Simulation summary

gaseous SiH2(SMe2), name: (dimethyl sulfide)dihydridosilicon
functional: ωB97M-V//ωB97X-D3(BJ)
Si 3p share of the orbital emptied by vertical ionization: 62 %
Si 3s share of the orbital emptied by vertical ionization: 23 %
H 1s share of the orbital emptied by vertical ionization: 9 %
root-mean-square radius of the orbital emptied by vertical ionization: 1.7 Å